First-principles data

- Ag₃In₃SnSb (Pmm2): MACE-MPA-0 (machine-learned potential) formation energy 0.06 eV/atom